| compound | symmetry | case | method | mean frequency-normalised phonon broadening at 300 K from HSE06 Boltzmann transport with one element's atomic mass artificially changed [%] | off-diagonal share of the phonon thermal conductivity at 300 K in an HSE06 BTE calculation with the mass of one atomic species changed [%] | four-phonon scattering fraction for heat-carrying phonons at 300 K (BTE, HSE06, one element's mass changed) [%] | Λ_50% of κ_L accumulation (300 K, BTE, HSE06, one element's mass changed) [nm] |
|---|---|---|---|---|---|---|---|
| OV | Pmmn | temperature: 300, mass of: O, mass: 40.0 | Boltzmann equation in the hybrid HSE06, with O's mass set to 40 | 0.39 | 0.25 | 13.9 | 39.6 |
| MgMnTe2 | P-4m2 | temperature: 300, mass of: Mg, mass: 112.4 | Boltzmann equation in the hybrid HSE06, with Mg's mass set to 112.4 | 1.17 | 0.47 | 19.6 | 187.6 |
| GaTb3Te2 | Immm | temperature: 300, mass of: Ga, mass: 280.0 | Boltzmann equation in the hybrid HSE06, with Ga's mass set to 280 | 0.74 | 1.15 | 12.6 | 38.4 |
| BaFe4O8Sr | P-31m | temperature: 300, mass of: Ba, mass: 24.0 | Boltzmann equation in the hybrid HSE06, with Ba's mass set to 24 | 5.85 | 23.99 | 23.1 | 6.7 |
| MgFeCrO4 | Imma | temperature: 300, mass of: Fe, mass: 300.0 | Boltzmann equation in the hybrid HSE06, with Fe's mass set to 300 | 1.15 | 1.63 | 5.2 | 255.5 |
| O8SnV3 | P1 | temperature: 300, mass of: Sn, mass: 50.9 | Boltzmann equation in the hybrid HSE06, with Sn's mass set to 50.9 | 1.29 | 4.11 | 2.6 | 37.3 |